Compound & Symmetry & Case & Method & Remark & Total magnetization for charge state q = -1 [μ_B] \\
\hline
monoclinic HfO2 & P21/c & Sr on Hf's site next to Y on Hf's site & HSE06 & the host may rearrange around Sr_Hf–Y_Hf(-1) & 0 \\